DFT results

ordered W0.25Mo0.75 (P4/mmm) | r2SCAN meta-GGA | W 5d orbital occupancy per atom 4.8 | normalized first moment of the occupied W 5d projected density of states about E_F -3.10 eV | Mo 4d orbital occupancy per atom 5.2 | normalized first moment of the occupied Mo 4d projected density of states about E_F -3.00 eV
Mg8PdPt2 (Immm) | r2SCAN meta-GGA | formation enthalpy -0.6 eV per atom
Ag3Sn (I4/mmm) | r2SCAN meta-GGA | σ_abs/V for a small spherical nanoparticle in water at λ = 400–700 nm 17 μm²/μm³ | σ_abs/V for a small spherical nanoparticle in water at λ = 700–1350 nm 3.8 μm²/μm³
ScTi6Sn4 (R-3m) | r2SCAN meta-GGA | μ_Sc -0.08 Bohr magnetons | μ_Ti 0.85 Bohr magnetons
BaRhIn3 (Pnma) | r2SCAN meta-GGA | ⟨q_Bader⟩(Ba) 1.14 e | ⟨q_Bader⟩(Rh) -1.03 e | ⟨q_Bader⟩(In) -0.04 e
LiTl2VCl5 (Cmc21) | r2SCAN+U+rVV10 shifted to the HSE06 gap | direct optical absorption onset E_onset at 1 μm⁻¹ 3.81 eV | calculated offset of the absorption onset above the band gap 1.06 eV | direct optical absorption onset E_onset at 10 μm⁻¹ 4.84 eV | optical absorption coefficient for vertical transitions at a wavelength of 589 nm 0.00 per μm | photovoltaic efficiency limit of a 0.5 μm film from direct optical transitions 2.2 %
MgFe2B6 (Immm) | r2SCAN meta-GGA | plasma energy 1.68 eV | root mean square (RMS) electron velocity on the Fermi surface 2.82 ×10⁵ m/s | ρ_0λ product 52.3 ×10⁻¹⁶ Ω m² | lowest plasma frequency ω_p 1.56 eV | highest plasma frequency ω_p in any direction 1.81 eV | ρλ product along the best axis 43.8 ×10⁻¹⁶ Ω m²
TlIn3Br8 (C2/m) | r2SCAN+rVV10 | energy separation between the two highest valence bands 0.41 eV